Simulation summary

Calculations on GaAl<sub>4</sub>Sb<sub>5</sub> (Imm2) with HSE06+D3 yield an energy of formation of -0.2 eV per atom.
With HSE06+D3, we obtain for Li<sub>2</sub>CdSiTe<sub>4</sub> (I-42m) an energy of formation of -0.6 eV per atom.
With r2SCAN+rVV10, we obtain for BaSrI4 (Imma) an energy of formation of -2.0 eV per atom.
Calculations on Zr4Al2S (R-3m) with r2SCAN meta-GGA yield an energy of formation of -0.5 eV per atom.